DFT results

crystal	space group	case	functional	result
ZnTc2Ti5	P4/mmm	wavelength: 633, thickness: 10	r2SCAN meta-GGA	lowest principal plasma energy 2.07 eV; power reflection coefficient at 633 nm 50 %; localized surface plasmon resonance quality factor −ε1/ε2 at 633 nm 0.00; CIE 1976 lightness (L*) 77; CIELAB a* -1; b* (yellowness/blueness) -2
ScN6	P6_3/m	-	r2SCAN meta-GGA	lowest principal plasma energy 1.24 eV; solar-weighted absorptance of a planar surface 54 %; localized surface plasmon resonance quality factor −ε1/ε2 at 800 nm 0.26; power reflection coefficient at 800 nm 42 %; daylight transmittance at a film thickness of 10 nm 52 %; reflectance difference between polarizations at 800 nm 28 points
LiTe2	P-3m1	-	r2SCAN meta-GGA	lowest principal plasma energy 4.11 eV; solar-weighted absorptance of a planar surface 30 %; localized surface plasmon resonance quality factor −ε1/ε2 at 250 nm 0.00; power reflection coefficient at 250 nm 10 %; daylight transmittance at a film thickness of 10 nm 23 %; reflectance difference between polarizations at 250 nm 10 points
Ca2N	P-3m1	wavelength: 633, thickness: 200	DFT (PBEsol)	lowest principal plasma energy 0.99 eV; width of the transparency window above the lowest plasmon 0.37 eV; power reflection coefficient at 633 nm 20 %; localized surface plasmon resonance quality factor −ε1/ε2 at 633 nm 0.00; CIE 1976 lightness (L*) 55; CIELAB a* 1
Tl2Y2C	P-3m1	wavelength: 633, thickness: 10	r2SCAN+rVV10	lowest principal plasma energy 1.82 eV; power reflection coefficient at 633 nm 47 %; localized surface plasmon resonance quality factor −ε1/ε2 at 633 nm 0.00; CIE 1976 lightness (L*) 74; CIELAB a* 1; b* (yellowness/blueness) -7
BiAcBr	Cmcm	wavelength: 633, thickness: 10	r2SCAN meta-GGA	lowest principal plasma energy 0.21 eV; power reflection coefficient at 633 nm 38 %; localized surface plasmon resonance quality factor −ε1/ε2 at 633 nm 0.00; CIE 1976 lightness (L*) 65; CIELAB a* 4; b* (yellowness/blueness) 6
PdLi	P-6m2	wavelength: 633, thickness: 10	r2SCAN meta-GGA	lowest principal plasma energy 3.51 eV; power reflection coefficient at 633 nm 59 %; localized surface plasmon resonance quality factor −ε1/ε2 at 633 nm 0.57; CIE 1976 lightness (L*) 81; CIELAB a* -1; b* (yellowness/blueness) 4
hexagonal Laves phase Mg2Ca	-	wavelength: 250, thickness: 10	DFT (PBE)	lowest principal plasma energy 4.29 eV; power reflection coefficient at 250 nm 62 %; localized surface plasmon resonance quality factor −ε1/ε2 at 250 nm 1.49; CIE 1976 lightness (L*) 89; CIELAB a* 0.00; b* (yellowness/blueness) 5
PtKSi	Pnma	-	r2SCAN+rVV10	lowest principal plasma energy 0.93 eV; solar-weighted absorptance of a planar surface 60 %; localized surface plasmon resonance quality factor −ε1/ε2 at 633 nm 0.03; power reflection coefficient at 633 nm 43 %; daylight transmittance at a film thickness of 10 nm 67 %; reflectance difference between polarizations at 633 nm 59 points
AgCuBa	P-6m2	wavelength: 633, thickness: 10	r2SCAN meta-GGA	lowest principal plasma energy 3.37 eV; power reflection coefficient at 633 nm 57 %; localized surface plasmon resonance quality factor −ε1/ε2 at 633 nm 0.54; CIE 1976 lightness (L*) 78; CIELAB a* 2; b* (yellowness/blueness) 8
ScY3S2Cl4	P3m1	-	r2SCAN+rVV10	lowest principal plasma energy 0.25 eV; solar-weighted absorptance of a planar surface 45 %; localized surface plasmon resonance quality factor −ε1/ε2 at 633 nm 0.00; power reflection coefficient at 633 nm 42 %
Bi2Zn2Rb	I4/mmm	-	r2SCAN+rVV10	lowest principal plasma energy 0.68 eV; solar-weighted absorptance of a planar surface 55 %; localized surface plasmon resonance quality factor −ε1/ε2 at 1550 nm 3.16; power reflection coefficient at 1550 nm 74 %; reflectance difference between polarizations at 1550 nm 60 points
LiPd2H	P-3m1	wavelength: 633, thickness: 10	r2SCAN meta-GGA	lowest principal plasma energy 4.52 eV; power reflection coefficient at 633 nm 53 %; localized surface plasmon resonance quality factor −ε1/ε2 at 633 nm 0.34; CIE 1976 lightness (L*) 76; CIELAB a* 3; b* (yellowness/blueness) 1
NbIn2HgF6	R-3	-	r2SCAN+rVV10	lowest principal plasma energy 0.93 eV; solar-weighted absorptance of a planar surface 45 %; localized surface plasmon resonance quality factor −ε1/ε2 at 633 nm 1.68; power reflection coefficient at 633 nm 58 %
MoOBr2	C2/m	-	r2SCAN meta-GGA	lowest principal plasma energy 0.57 eV; solar-weighted absorptance of a planar surface 62 %; localized surface plasmon resonance quality factor −ε1/ε2 at 633 nm 0.00; power reflection coefficient at 633 nm 37 %; daylight transmittance at a film thickness of 10 nm 82 %
AlRu2Mg2	I4/mmm	wavelength: 633, thickness: 10	DFT (PBEsol)	lowest principal plasma energy 3.10 eV; Ep,mid/Ep,max of the three principal plasma energies 1; average interband ε2 from 800 to 2500 nm 26.6
Co2SrP2	I4/mmm	wavelength: 633, thickness: 10	DFT (PBEsol)	lowest principal plasma energy 3.38 eV; Ep,mid/Ep,max of the three principal plasma energies 1; power reflection coefficient at 633 nm 49 %; localized surface plasmon resonance quality factor −ε1/ε2 at 633 nm 0.11; CIE 1976 lightness (L*) 73; CIELAB a* 0.00
Ga2MgY2	P4/mbm	wavelength: 633, thickness: 10	DFT (PBE)	lowest principal plasma energy 2.89 eV; power reflection coefficient at 633 nm 50 %; localized surface plasmon resonance quality factor −ε1/ε2 at 633 nm 0.09; CIE 1976 lightness (L*) 76; CIELAB a* -1; b* (yellowness/blueness) 5
GaCu2Sr	R-3m	-	r2SCAN meta-GGA	lowest principal plasma energy 2.47 eV; solar-weighted absorptance of a planar surface 33 %; localized surface plasmon resonance quality factor −ε1/ε2 at 633 nm 1.46; power reflection coefficient at 633 nm 72 %; daylight transmission through a film of thickness 10 nm 53 %
BaSr2Cu6Al3	P-3m1	wavelength: 555, thickness: 10	DFT (PBEsol)	lowest principal plasma energy 2.55 eV; Ep,mid/Ep,max of the three principal plasma energies 1; power reflection coefficient at 555 nm 65 %; localized surface plasmon resonance quality factor −ε1/ε2 at 555 nm 1.21; CIE 1976 lightness (L*) 84; CIELAB a* -6
Cu2Li5Ge2	P-3m1	wavelength: 633, thickness: 10	DFT (PBE)	lowest principal plasma energy 1.74 eV; width of the transparency window above the lowest plasmon 0.00 eV; power reflection coefficient at 633 nm 61 %; localized surface plasmon resonance quality factor −ε1/ε2 at 633 nm 0.53; CIE 1976 lightness (L*) 72; CIELAB a* 11
AuMgGe	F-43m	-	r2SCAN meta-GGA	lowest principal plasma energy 6.53 eV; solar-weighted absorptance of a planar surface 38 %; localized surface plasmon resonance quality factor −ε1/ε2 at 633 nm 1.15; power reflection coefficient at 633 nm 65 %; daylight transmittance at a film thickness of 10 nm 64 %; reflectance difference between polarizations at 633 nm 0 points
YZrNbN3	P3m1	-	r2SCAN+rVV10	lowest principal plasma energy 4.68 eV; solar-weighted absorptance of a planar surface 32 %; localized surface plasmon resonance quality factor −ε1/ε2 at 633 nm 1.14; power reflection coefficient at 633 nm 75 %
Cu4Na3Se4	P2/m	-	r2SCAN+rVV10	lowest principal plasma energy 0.40 eV; solar-weighted absorptance of a planar surface 72 %; localized surface plasmon resonance quality factor −ε1/ε2 at 633 nm 0.00; power reflection coefficient at 633 nm 21 %